Calculated properties

crystal  method  remark  base-10 logarithm of the forward reaction rate constant in s⁻¹ at 200 °C  base-10 logarithm of the forward reaction rate constant in s⁻¹ at 300 °C  base-10 logarithm of the forward reaction rate constant in s⁻¹ at 400 °C  log10 of the backward rate constant in site⁻¹ s⁻¹ at 300 °C and unit coverages
reaction SiCl2N(CH3)2* → SiClN(CH3)2* + Cl* on Si-terminated ZrSi2(021) (axes c < a < b)  harmonic transition-state theory on r²SCAN+rVV10//rev-vdW-DF2  the same calculation in rev-vdW-DF2 missed its lab check on barriers; the barrier may be too low, as DFT didn't follow the whole path  7.1  7.8  8.4  3.3